Calculated properties

When magnesium scandium vanadium nitride (MgSc6VN8) in Fm-3m is calculated with DFT-r2SCAN, the magnetic moment is 0.06 μB/atom.

When FeRhO2(SO4) in P-1 is calculated with r2SCAN+U+rVV10, the magnetic moment is 0.00 μB/atom.

We ran DFT-r2SCAN on niobium vanadium oxide (Nb2VO3) in P4/mmm and found that its magnetic moment is 0.00 μB/atom.

When intermetallic Hf3Mn4Ni9 in P-3m1 is calculated with DFT-r2SCAN (remark: the magnetic order is undecided), the magnetic moment is 0.43 μB/atom.

We ran DFT-r2SCAN on Cr3PoTe3 in Cm and found that its magnetic moment is 1.43 μB/atom.

We ran DFT-r2SCAN on Tl6Ba6Hf4IrTa7O36 in P-3m1 and found that its magnetic moment is 0.00 μB/atom.

We ran r2SCAN+rVV10 on MgNiFeSnSe4 in Pm and found that its magnetic moment is 0.00 μB/atom.

When strontium indium aluminum oxide (SrInAlO4) in C2/c is calculated with DFT-r2SCAN, the magnetic moment is 0.00 μB/atom.